Computed values

Compound	Space group	System	Theory	Remark	Result
Sc3CoAl5	Amm2	neutral Co interstitial, 36-atom cell	LDA	-	DOS within ~0.4 eV of E_F 0.559 states/eV per atom
Mn1 Ni4 Sc1	No. 216	Li_Ni, 1-in-16 replacement	PBEsol	-	substitutional energy 0.88 eV
Ba6Ni5O15	R32	Al substituting for Ni (site 3 of 3), 1 in 5	r²SCAN	-	lattice parameter a 9.981 Å; lattice constant c 12.66 Å; doped-site bond distance d_avg, averaged over the 6 nearest neighbours 1.899 Å; volume change per atom 0.385 %
Al2 Cu4 Sr3 (110) surface	No. 12	film thickness 12.0 Å	HSE06	-	DOS within ~0.2 eV of E_F 0.495 states/eV per atom
orthorhombic B5N4As	Imm2	substitutional Zn impurity at the B site (next to 3 N), 10% Zn-doped	GFN1-xTB (tight binding)	-	DOS within ~0.4 eV of E_F 0.029 states/eV per atom
Ti₂AlC MAX phase	-	N_C, 1-in-8 replacement	MS0	-	DOS within ~0.4 eV of E_F 0.367 states/eV per atom
Hf2Ga2Al	Fdd2	(100) surface, 7.0 Å film	r²SCAN	-	electron work function 4.05 eV
Cd1 Hg4 S1 Se4 (100) surface	No. 119	film thickness 4.3 Å	vdW-DF2	doubtful: it includes the strain energy of another functional's geometry	E_surf 0.19 J/m²
Ir2Co	C2/m	(100) surface, 18.6 Å film	r²SCAN	-	calculated bandgap 0.00 eV
CaTlI3	-	Cd substituting for Tl in a sheet, 1 in 6	PBEsol	-	calculated largest energy gap near the Fermi level 1.601 eV; calculated occupied-unoccupied gap 0.383 eV
Ag3 Hf1 S4	No. 215	neutral Ag_Hf, cell size N_atoms = 32	vdW-DF2	-	DOS within ~0.4 eV of E_F 0.704 states/eV per atom
Ag3 Au2	No. 139	Ni_Ag (next to 4 Ag and 8 Au), 1-in-15 replacement	PET-OMat-S (machine-learned potential)	-	substitutional energy 0.60 eV